{"compound": "7 at.% F-doped silica glass (SiOF) modeled as Si36F8O68", "system": "reaction Si-O + HBr → Si-Br + H-O of one molecule with one Si-O bond, at one 1.62 Å bond picked as typical, with the attacked Si bonded to 4 O, and the leaving O to 2 Si at an angle of 142° to the bond, at the transition state", "method": "r²SCAN+rVV10", "remark": "the glass is a bond-switching model; the highest of 2 saddles", "wavenumber of the imaginary mode with the remaining glass immobilised [cm⁻¹]": 110, "Si···O separation of the attacked centre and the leaving atom [Å]": 1.76, "interatomic distance from the attacked Si center to the Br of the reacting molecule [Å]": 2.74, "separation between the incoming molecule's Br and the transferred H [Å]": 1.83, "distance between the leaving O and the transferred H [Å]": 1.13}
{"compound": "alpha-Ge", "system": "osmium at a substitutional site (OsGe), in its lowest form at each charge", "method": "HSE06", "V_rel (q = -1, EF = VBM) [Å^3]": -1.7, "relaxation volume in charge state -1 with the Fermi level at the conduction band minimum [Å^3]": -9.8, "lowest (most negative or least positive) strain derivative of the formation energy among defect orientations, (001) biaxial tension, charge state -1, Fermi level at the valence band maximum [meV/%]": -20, "max. slope of formation energy vs. (001) biaxial tensile strain across orientational variants of the defect, q = -1, EF = VBM [meV/%]": 25, "strain sensitivity of the defect formation energy under [110] uniaxial tensile stress, signed minimum over orientations (q = -1, Fermi level at VBM) [meV/%]": -42, "max. dE_f/dε over orientations (uniaxial stress ∥ [110], tensile ε > 0, q = -1, EF = E_VBM) [meV/%]": 22}
{"compound": "a single Ru adatom on Ir(111) with a quarter monolayer of Cl", "method": "PBEsol", "remark": "the same calculation in r2SCAN+rVV10 missed its lab check on metal adatoms; the adatom is metastable, as it's lower once it enters or rearranges the surface; the added element's arrangement is assumed", "ΔE_ads from the free atom (negative = exothermic) [eV]": -6.754}
{"compound": "GaN(10-10) surface with every top-layer Ga capped by one NH2 and every top-layer N capped by one H", "system": "reaction N-GaMe2* + NH2 → N-GaMe(NH2)* + Me (ligand's substitution by a radical; following N-H* + GaMe3 → N-GaMe2* + CH4; the grafted Ga is bonded to one N and one NH2 of the surface), 0.99 nm² cell", "method": "HSE06-D3(BJ)//r²SCAN+rVV10", "remark": "not checked against measurements", "adsorption energy before reaction (negative if bound) [eV]": -0.20, "E_rxn (separated products vs. separated reactants) [eV]": -0.82, "reaction energy from separated reactants to adsorbed products, before desorption [eV]": -1.06, "product desorption energy [eV]": 0.24}
{"compound": "single Zn adatom at an A step (with a square microfacet) of Os(0001)", "method": "transition-state theory on RPBE with r²SCAN+rVV10's prefactor", "remark": "the same calculation in r2SCAN+rVV10 missed its lab check on barriers; only a scale, as the barrier is under 3 kT", "terrace diffusion hop rate per path at 25 °C [s⁻¹]": 1.4e+11, "terrace diffusion hop rate per path at 100 °C [s⁻¹]": 2.4e+11, "terrace diffusion hop rate per path at 250 °C [s⁻¹]": 4.4e+11, "terrace diffusion hop rate per path at 400 °C [s⁻¹]": 6.1e+11}
{"compound": "supported Ti_6 cluster on bare RuAl(110)", "system": "lowest form found, unreacted with the surface", "method": "r²SCAN+rVV10", "remark": "this method missed its lab check; the program warned about an electronic state; the slab's magnetism may be an artefact", "Eb = [n E_adatom/slab − E_cluster/slab − (n − 1) E_slab]/n [eV]": -0.24, "energy to remove one atom from the cluster as an isolated adatom [eV]": -0.34, "formation energy per atom with respect to bulk metal [eV]": -0.49, "cluster binding energy per atom with respect to atoms in vacuum (> 0 if bound) [eV]": 5.36, "E_frag (4 + 2 atoms, fragments adsorbed) [eV]": -0.22, "E_frag (3 + 3 atoms, fragments adsorbed) [eV]": -0.23}
{"compound": "SiHI2 on Si-terminated C54 TiSi2(111) with 8.8 preadsorbed Si atoms per nm²", "system": "1.36 nm² cell", "method": "r²SCAN+rVV10//rev-vdW-DF2", "remark": "the same calculation in rev-vdW-DF2 missed its lab check on clean surfaces", "ΔEf (vs. HI(g), SiH4(g), H2(g)) [eV]": -2.42, "adsorption energy difference from the bare surface (positive if weaker) [eV]": 0.04}
{"compound": "reaction Cu(hfac)(vtms)(g) + 7/2 N2O(g) → Cu(s) + vtms(g) + 5/4 CF4(g) + 7/4 CO2(g) + 2 CO(g) + 7/2 N2(g) + HF(g)", "system": "hfac: hexafluoroacetylacetonate, vtms: vinyltrimethylsilane, SiC5H12", "method": "ωB97M(2) with measured sublimation enthalpies", "remark": "the same calculation in ωB97M-V missed its lab check", "reaction enthalpy at 298 K [eV]": -10.33}